Calculations on trigonal Hg₃Zn₅S₅Se₃ (P3m1, #156) with PET-OMAD-S (machine-learned potential) yield a shear modulus (Hill average) of 23.21 GPa, a Young's modulus (Hill average) of 61.95 GPa, an elastic constant C11 of 89.17 GPa, an elastic constant C12 of 47.33 GPa, an elastic constant C13 of 42.39 GPa and an elastic constant C33 of 121.7 GPa.

Calculations on GaSBr (Pmn21) with DFT-LDA yield a shear modulus (Hill average) of 15.40 GPa, a Young's modulus (Hill average) of 38.15 GPa and a Poisson's ratio (Hill average) of 0.239.

With PET-MAD-S 1.6 (machine-learned potential), we obtain for rhombohedral CdHg₃S₂Te₂ (R3m, #160) a shear modulus (Hill average) of 10.40 GPa, a Young's modulus (Hill average) of 28.86 GPa, an elastic constant C11 of 64.74 GPa, an elastic constant C12 of 32.40 GPa, an elastic constant C13 of 29.28 GPa and an elastic constant C33 of 74.23 GPa.

Calculations on hexagonal calcium nitride (Ca₃N₂) (P6₃/mmc, #194) with PET-OMAD-S (machine-learned potential) yield a shear modulus (Hill average) of 32.31 GPa, a Young's modulus (Hill average) of 84.08 GPa, an elastic constant C11 of 113.8 GPa, an elastic constant C12 of 68.71 GPa, an elastic constant C13 of 41.59 GPa and an elastic constant C33 of 107.8 GPa.

Calculations on orthorhombic Nb₄CN₃ (Amm2, #38) with SevenNet-l3i5 (machine-learned potential) yield a shear modulus (Hill average) of 170.5 GPa, a Young's modulus (Hill average) of 433.3 GPa, a Poisson's ratio (Hill average) of 0.271, a longitudinal speed of sound in a polycrystal of 8.305 km/s, a transverse speed of sound in a polycrystal of 4.655 km/s and an elastic Debye temperature of 688.7 K.

With SevenNet-l3i5+D3(BJ) (machine-learned potential), we obtain for cubic CaGeF₆ (Fm3̄m, #225) a shear modulus (Hill average) of 25.50 GPa, a Young's modulus (Hill average) of 67.39 GPa, an elastic constant C11 of 162.3 GPa, an elastic constant C12 of 13.13 GPa, an elastic constant C44 of 9.94 GPa and a Poisson's ratio (Hill average) of 0.321.

With MACE-MPA-0 (machine-learned potential), we obtain for tetragonal La₂Mn₄AlGa₃C₂ (I4mm, #107) a shear modulus (Hill average) of 69.42 GPa, a Young's modulus (Hill average) of 169.5 GPa, a highest zone-centre vibration of the computed cell of 514.0 cm⁻¹, an energy of mixing from LaMn2Al2C and LaMn2Ga2C in the P4/mmm structure of -0.733 meV/atom, a Poisson's ratio (Hill average) of 0.221 and a longitudinal speed of sound in a polycrystal of 5.324 km/s.

With PET-OMat-S (machine-learned potential), we obtain for MgCd4S2Se3 (Imm2) a shear modulus (Hill average) of 16.56 GPa, a Young's modulus (Hill average) of 44.55 GPa, a Poisson's ratio (Hill average) of 0.345, a longitudinal speed of sound in a polycrystal of 3.883 km/s, a transverse speed of sound in a polycrystal of 1.888 km/s and an elastic Debye temperature of 208.7 K.

Calculations on monoclinic ScBr₂Cl (C2/m, #12) with PET-OMat-S+D3(BJ) (machine-learned potential) yield a shear modulus (Hill average) of 7.23 GPa, a Young's modulus (Hill average) of 18.48 GPa, a highest zone-centre vibration of the computed cell of 318.4 cm⁻¹ and a Poisson's ratio (Hill average) of 0.278.

With PET-OMAD-S (machine-learned potential), we obtain for Sr2Au (Fm-3m) a shear modulus (Hill average) of 6.96 GPa, a Young's modulus (Hill average) of 19.18 GPa, an elastic constant C11 of 54.56 GPa, an elastic constant C12 of 12.18 GPa, an elastic constant C44 of 2.54 GPa and a Poisson's ratio (Hill average) of 0.379.

With GGA-PBEsol, we obtain for cubic lutetium zirconium selenide (Lu₂Zr₂Se₇) (Fd3̄m, #227) a shear modulus (Hill average) of 15.90 GPa, a Young's modulus (Hill average) of 44.35 GPa, an elastic constant C11 of 108.0 GPa, an elastic constant C12 of 51.24 GPa, an elastic constant C44 of 10.56 GPa and a Poisson's ratio (Hill average) of 0.395.

Calculations on hexagonal silver gold aluminum oxide (AgAuAl₂O₄) (P6̄m2, #187) ((1+1) SL) with PET-OMat-S (machine-learned potential) yield a shear modulus (Hill average) of 70.82 GPa, a Young's modulus (Hill average) of 185.5 GPa, a highest zone-centre vibration of the computed cell of 730.0 cm⁻¹ and a Poisson's ratio (Hill average) of 0.310.

With MACE-MPA-0 (machine-learned potential), we obtain for AuPdIn (C2/m) a shear modulus (Hill average) of 23.73 GPa, a Young's modulus (Hill average) of 66.28 GPa, a Poisson's ratio (Hill average) of 0.397, a longitudinal speed of sound in a polycrystal of 3.291 km/s, a transverse speed of sound in a polycrystal of 1.362 km/s and an elastic Debye temperature of 174.8 K.

With SevenNet-0 (machine-learned potential), we obtain for orthorhombic Sn₂Ge₃Si₃ (Amm2, #38) a shear modulus (Hill average) of 19.69 GPa, a Young's modulus (Hill average) of 53.16 GPa, a Poisson's ratio (Hill average) of 0.350, a Vickers hardness (empirical estimate) of 2.973 GPa, a longitudinal speed of sound in a polycrystal of 4.356 km/s and a transverse speed of sound in a polycrystal of 2.093 km/s.

With WC, we obtain for CaMg2P2O8 (P-3) a shear modulus (Hill average) of 30.24 GPa, a Young's modulus (Hill average) of 81.62 GPa, an elastic constant C11 of 135.1 GPa, an elastic constant C12 of 60.42 GPa and an elastic constant C13 of 73.22 GPa.

Calculations on orthorhombic barium zinc germanide (Ba₂ZnGe) (Amm2, #38) with GGA-PBEsol yield a shear modulus (Hill average) of 12.50 GPa, a Young's modulus (Hill average) of 32.17 GPa, a Poisson's ratio (Hill average) of 0.287, a longitudinal speed of sound in a polycrystal of 2.814 km/s, a transverse speed of sound in a polycrystal of 1.538 km/s and an elastic Debye temperature of 160.1 K.

With GGA-PBEsol, we obtain for triclinic Ta₂Nb₂As₅P₃ (P1, #1) a shear modulus (Hill average) of 105.3 GPa, a Young's modulus (Hill average) of 256.5 GPa, a highest zone-centre vibration of the computed cell of 359.9 cm⁻¹, an energy of mixing from TaNbAs4 and TaNbP4 in the Cm structure of 20.82 meV/atom, a Poisson's ratio (Hill average) of 0.218 and a longitudinal speed of sound in a polycrystal of 5.929 km/s.

With GGA-PBEsol, we obtain for rhombohedral Cs₄SeTe (R3̄m, #166) a shear modulus (Hill average) of 4.54 GPa, a Young's modulus (Hill average) of 12.13 GPa, an elastic constant C11 of 17.85 GPa, an elastic constant C12 of 9.26 GPa and an elastic constant C13 of 9.83 GPa.

With B3LYP, we obtain for tetragonal MgK₂ZnH₂F₄ (I4/mmm, #139) a shear modulus (Hill average) of 24.35 GPa, a Young's modulus (Hill average) of 58.97 GPa, a highest zone-centre vibration of the computed cell of 1770 cm⁻¹, a Poisson's ratio (Hill average) of 0.211, a longitudinal speed of sound in a polycrystal of 4.748 km/s and a transverse speed of sound in a polycrystal of 2.873 km/s.

With PET-OMat-S (machine-learned potential), we obtain for Ba3SrCa4Sb4 (Amm2) a shear modulus (Hill average) of 19.60 GPa, a Young's modulus (Hill average) of 48.02 GPa, a highest zone-centre vibration of the computed cell of 210.7 cm⁻¹, an energy of mixing from SrCaSb and BaCaSb in the I4/mmm structure of 4.647 meV/atom, a Poisson's ratio (Hill average) of 0.225 and a longitudinal speed of sound in a polycrystal of 3.614 km/s.

With PET-OMAD-S (machine-learned potential), we obtain for orthorhombic Al₅P₂As₂Sb (Imm2, #44) a shear modulus (Hill average) of 35.29 GPa, a Young's modulus (Hill average) of 90.52 GPa, a Poisson's ratio (Hill average) of 0.283, a Vickers hardness (empirical estimate) of 5.328 GPa, a longitudinal speed of sound in a polycrystal of 5.864 km/s and a transverse speed of sound in a polycrystal of 3.228 km/s.

With PET-MAD-S 1.6 (machine-learned potential), we obtain for orthorhombic lanthanum gold silicide (LaAuSi) (Pmmm, #47) a shear modulus (Hill average) of 39.35 GPa, a Young's modulus (Hill average) of 102.0 GPa, a Poisson's ratio (Hill average) of 0.296, a longitudinal speed of sound in a polycrystal of 3.959 km/s, a transverse speed of sound in a polycrystal of 2.131 km/s and an elastic Debye temperature of 248.2 K.

Calculations on Sc2SbS (R-3m) with PET-OMat-S (machine-learned potential) yield a shear modulus (Hill average) of 42.99 GPa, a Young's modulus (Hill average) of 108.3 GPa, an elastic constant C11 of 121.1 GPa, an elastic constant C12 of 39.32 GPa, an elastic constant C13 of 57.76 GPa and an elastic constant C33 of 127.2 GPa.

With SevenNet-0 (machine-learned potential), we obtain for hexagonal calcium molybdenum boride (CaMoB₄) (P6/mmm, #191) a shear modulus (Hill average) of 88.42 GPa, a Young's modulus (Hill average) of 222.7 GPa, an elastic constant C11 of 276.3 GPa, an elastic constant C12 of 108.2 GPa, an elastic constant C13 of 88.37 GPa and an elastic constant C33 of 265.9 GPa.

Calculations on HfZrV2Si2 (I4mm) with PET-MAD-S 1.6 (machine-learned potential) yield a shear modulus (Hill average) of 72.18 GPa, a Young's modulus (Hill average) of 185.3 GPa, an elastic constant C11 of 186.6 GPa, an elastic constant C12 of 151.6 GPa, an elastic constant C13 of 82.95 GPa and an elastic constant C33 of 277.3 GPa.

With PET-OMat-S (machine-learned potential), we obtain for rhombohedral Zn₄SSe₂Te (R3m, #160) a shear modulus (Hill average) of 25.70 GPa, a Young's modulus (Hill average) of 66.44 GPa, an elastic constant C11 of 92.70 GPa, an elastic constant C12 of 34.29 GPa, an elastic constant C13 of 31.07 GPa and an elastic constant C33 of 102.2 GPa.

Calculations on rhombohedral In₄Te₂SeS (R3m, #160) with rVV10 yield a shear modulus (Hill average) of 13.27 GPa, a Young's modulus (Hill average) of 34.30 GPa, an elastic constant C11 of 55.00 GPa, an elastic constant C12 of 19.32 GPa, an elastic constant C13 of 17.19 GPa and an elastic constant C33 of 36.04 GPa.

Calculations on MgZnSe2 (I-42d) with PET-OMAD-S (machine-learned potential) yield a shear modulus (Hill average) of 19.22 GPa, a Young's modulus (Hill average) of 51.45 GPa, an energy relative to the P-4m2 structure of -4.19 meV/atom, a Poisson's ratio (Hill average) of 0.339, a longitudinal speed of sound in a polycrystal of 4.307 km/s and a transverse speed of sound in a polycrystal of 2.128 km/s.

Calculations on orthorhombic Sc-Ag-Ga compound Sc₂AgGa₃ (Pmm2, #25) with PET-OMat-S (machine-learned potential) yield a shear modulus (Hill average) of 49.18 GPa, a Young's modulus (Hill average) of 123.1 GPa, a Poisson's ratio (Hill average) of 0.252, a longitudinal speed of sound in a polycrystal of 4.927 km/s, a transverse speed of sound in a polycrystal of 2.838 km/s and an elastic Debye temperature of 355.1 K.

With PET-MAD-S 1.6 (machine-learned potential), we obtain for monoclinic francium rubidium potassium hydride (Fr₂RbK₃H₆) (Cm, #8) a shear modulus (Hill average) of 9.31 GPa, a Young's modulus (Hill average) of 22.97 GPa, a highest zone-centre vibration of the computed cell of 729.8 cm⁻¹, an energy of mixing from FrK2H3 and FrRb2H3 in the P-3m1 structure of 1.304 meV/atom, a Poisson's ratio (Hill average) of 0.234 and a longitudinal speed of sound in a polycrystal of 2.847 km/s.

Calculations on Au3VSe4 (P-43m) with PET-MAD-S 1.6 (machine-learned potential) yield a shear modulus (Hill average) of 12.07 GPa, a Young's modulus (Hill average) of 31.70 GPa, an elastic constant C11 of 49.78 GPa, an elastic constant C12 of 17.43 GPa, an elastic constant C44 of 9.91 GPa and a Poisson's ratio (Hill average) of 0.313.

With GGA-PBEsol, we obtain for tetragonal Ag₂GaBSe₄ (I4̄, #82) a shear modulus (Hill average) of 16.10 GPa, a Young's modulus (Hill average) of 44.87 GPa, an elastic constant C11 of 95.88 GPa, an elastic constant C12 of 61.76 GPa and an elastic constant C13 of 59.95 GPa.